First-principles data

Calculations on In2STe2 [Imm2] with DFT (PBEsol) (remark: without LO-TO splitting) yield a highest Γ-point phonon frequency of 320 1/cm.